Task: estimate the ωB97M-V/SMD//B3LYP-D4 result for the conversion of H₂O₂ and GeH(OH)(GeH₃)₂ to H₂O and GeH(OH)(GeH₃)(OGeH₃) in an aqueous medium (pure water as a continuum only, non-dissociated solutes at 1 mol/L) (remark: checked against only a few measurements).
Answer: ΔG of reaction (25 °C) -367.7 kJ mol⁻¹ and ΔE_elec of reaction -383.4 kJ mol⁻¹

Q: What does LC-ωPBE-D3(BJ)/SMD//B3LYP-D4 give for the aqueous HCl + Sn(OH)₃(OGa(OH)₂(H₂O)) reaction that gives Ga(OH)₃(H₂O) + SnCl(OH)₃ (pure water as a continuum only, non-dissociated solutes at 1 mol/L) (remark: checked against only a few measurements)?
A: The ΔG of reaction (25 °C) is -52.5 kJ mol⁻¹.

Q: What does r2SCAN-D4/SMD//B3LYP-D4 give for the conversion of H₂O and SiF₃(OH) to HF and SiF₂(OH)₂ in an aqueous medium (pure water as a continuum only, non-dissociated solutes at 1 mol/L) (remark: checked against only a few measurements; the continuum hydrates HF too weakly)?
A: The ΔG of reaction (25 °C) is 22.8 kJ mol⁻¹.

Q: What does LC-ωPBE-D3(BJ)/SMD//B3LYP-D4 give for the aqueous reaction H2O + H16OSi10 (SMILES O[SiH]1[SiH]2[SiH2][SiH]3[SiH2][SiH]([SiH2]2)[SiH2][SiH]1[SiH2]3) → H18O2Si10 (SMILES O[SiH](O)[SiH]1[SiH2][SiH]2[SiH2][SiH2][SiH2][SiH]([SiH2]2)[SiH2]1) (pure water as a continuum only, non-dissociated solutes at 1 mol/L) (remark: checked against only a few measurements)?
A: The ΔG of reaction (25 °C) is -46.1 kJ mol⁻¹.

Q: What does ωB97M-V/C-PCM//B3LYP-D4 give for the conversion of HCl and GaCl₂(SbH₂)(H₂O) to GaCl₃(H₂O) and SbH₃ in an aqueous medium (pure water as a continuum only, non-dissociated solutes at 1 mol/L) (remark: checked against only a few measurements)?
A: The ΔG of reaction (25 °C) is -46.1 kJ mol⁻¹.

Q: What does LC-ωPBE-D3(BJ)/SMD//B3LYP-D4 give for the conversion of HF and SiH₃(GeH₃) to SiH₂F(GeH₃) and H₂ in an aqueous medium (pure water as a continuum only, non-dissociated solutes at 1 mol/L) (remark: checked against only a few measurements; the continuum hydrates HF too weakly)?
A: The ΔG of reaction (25 °C) is -76.4 kJ mol⁻¹.

Task: estimate the PBE0-D3(BJ)/SMD//B3LYP-D4 result for the conversion of HF and GeH₂(OH)(GeH₃) to H₂ and GeHF(OH)(GeH₃) in an aqueous medium (pure water as a continuum only, non-dissociated solutes at 1 mol/L) (remark: checked against only a few measurements; the continuum hydrates HF too weakly).
Answer: ΔG of reaction (25 °C) -44.2 kJ mol⁻¹

Q: What does ωB97M-V/C-PCM//B3LYP-D4 give for the aqueous H₂O₂ + Ge(OH)₃(OGe(OH)₃) reaction that gives Ge(OH)₃(OOH) + Ge(OH)₄ (pure water as a continuum only, non-dissociated solutes at 1 mol/L) (remark: checked against only a few measurements)?
A: The ΔG of reaction (25 °C) is 16.8 kJ mol⁻¹.

Q: What does DLPNO-CCSD(T)/CBS//B3LYP-D4 plus ωB97M-V/SMD solvation give for the aqueous reaction HF + GeH(OH)2(SiH3) → GeHF(OH)2 + SiH4 (undissociated molecules at 1 mol/L in pure water, no explicit solvent) (remark: checked against only a few measurements; the continuum hydrates HF too weakly)?
A: The ΔG of reaction (25 °C) is -62.6 kJ mol⁻¹.

Q: What does LC-ωPBE-D3(BJ)/SMD//B3LYP-D4 give for the conversion of CH₃C(O)OOH and Si(OH)(GeH₃)₃ to CH₃COOH and Si(OH)(GeH₃)₂(OGeH₃) in an aqueous medium (pure water as a continuum only, non-dissociated solutes at 1 mol/L) (remark: checked against only a few measurements)?
A: The ΔG of reaction (25 °C) is -443.6 kJ mol⁻¹.

Task: estimate the DLPNO-CCSD(T)/CBS//B3LYP-D4 plus ωB97M-V/SMD solvation result for the conversion of HF and SiH(OH)₂(GeH₃) to SiF(OH)₂(GeH₃) and H₂ in an aqueous medium (pure water as a continuum only, non-dissociated solutes at 1 mol/L) (remark: checked against only a few measurements; the continuum hydrates HF too weakly).
Answer: ΔG of reaction (25 °C) -124.4 kJ mol⁻¹

Task: estimate the r2SCAN-D4/SMD//B3LYP-D4 result for the conversion of CH₃C(O)OOH and SiH₃(GeH₃) to CH₃COOH and SiH₂(OH)(GeH₃) in an aqueous medium (pure water as a continuum only, non-dissociated solutes at 1 mol/L) (remark: checked against only a few measurements).
Answer: ΔG of reaction (25 °C) -397.0 kJ mol⁻¹